{"formula": "a vacancy of O at the 180° domain wall on (100) in polar orthorhombic (Pca21) Hf0.5Zr0.5O2", "case": "with the tetragonal pattern kept and the polar layers in register, cations ordered in planes that alternate along c, charge 0, defect at (0.25, 0.25, 0.25) of the non-polar parent's cell, 4-fold O site, one defect per 51 Å² of wall, wall moving with oxygen staying in its cation tetrahedron", "xc": "PBEsol on r2SCAN+rVV10 geometries", "remark": "not checked against measurements; depends on the cell's width", "domain-wall motion barrier without the defect, for the same wall area [eV]": 0.294}